According to PBE+rVV10L, the (001) surface of Tc in Fm-3m (7.7 Å film) has an electronic DOS in a window of about ±0.2 eV centered on the Fermi energy of 1.284 states/eV per atom.
At the DFT-PBEsol level, the (001) facet of TaGeSi in C2 (20.0 Å film) shows an electronic DOS in a window of about ±0.2 eV centered on the Fermi energy of 0.482 states/eV per atom.